DFT (PBEsol) run on C3 Cr2 N3 Ti4 (space group P3m1), phosphorus on the carbon site (site 3 of 3), 1 out of 12 finished: lattice constant a = 3.002 Å, lattice parameter c = 14.46 Å, avg. dopant–NN distance (6 neighbors) = 2.314 Å, change in cell volume per atom = 1.586 %
DFT (r2SCAN) run on Mg5Ag6Al (space group C2/m), Mn substituting for Mg (site 3 of 3), 1 in 10 finished: lattice constant a = 7.997 Å, lattice constant b = 13.90 Å, lattice parameter c = 4.635 Å, avg. dopant–NN distance (14 neighbors) = 3.017 Å, change in cell volume per atom = -0.632 %
DFT (r2SCAN) run on Pt1 Ti3 (space group Pm-3n), lead on the titanium site, 1 out of 24 finished: lattice constant a = 5.048 Å, avg. dopant–NN distance (14 neighbors) = 2.999 Å, change in cell volume per atom = 1.556 %
DFT (r2SCAN) run on TiMo2Al8 (space group Cm), Mg substituting for Ti, 1 in 5 finished: lattice constant a = 9.238 Å, lattice constant b = 3.698 Å, lattice parameter c = 10.05 Å, avg. dopant–NN distance (12 neighbors) = 2.889 Å, change in cell volume per atom = 0.724 %
DFT (r2SCAN) run on Ba2 Mg1 Si4 Zn3 (space group P-4m2), strontium on the barium site, 1 out of 8 finished: lattice constant a = 4.432 Å, lattice parameter c = 10.79 Å, avg. dopant–NN distance (16 neighbors) = 3.401 Å, change in cell volume per atom = -0.838 %
DFT (r2SCAN) run on In6GaP7 (space group Imm2), Si substituting for In (site 3 of 3), 1 in 12 finished: lattice constant a = 4.176 Å, lattice constant b = 28.72 Å, lattice parameter c = 5.712 Å, avg. dopant–NN distance (4 neighbors) = 2.306 Å, change in cell volume per atom = -1.812 %
DFT (r2SCAN) run on wurtzite cadmium(II) selenide (space group P63mc), gallium on the cadmium site, 1 out of 18 finished: lattice constant a = 4.335 Å, lattice parameter c = 7.079 Å, change in cell volume per atom = -0.190 %
DFT (r2SCAN) run on As1 B1 Ba2 Pd6 (space group R-3m), phosphorus on the boron site, 1 out of 4 finished: lattice constant a = 6.142 Å, lattice parameter c = 18.28 Å, avg. dopant–NN distance (6 neighbors) = 2.322 Å, change in cell volume per atom = 1.850 %